DFT results

1. BiNdCaBaO₆ (No. 2): r2SCAN volume 16 Å³/atom